Simulation summary

InGaZnO4 (amorphous, quench rate = 3 K/ps), In atom (bonded to 6 O at 2.12 to 2.49 Å), melt-quench model no. 4, without defects | r2SCAN meta-GGA (remark: such values missed their lab check, which had only other elements; a learned potential made the glass; the sign means little, as η is near 1) | C_Q(¹¹⁵In) -144 MHz | electric-field-gradient (EFG) asymmetry η 0.96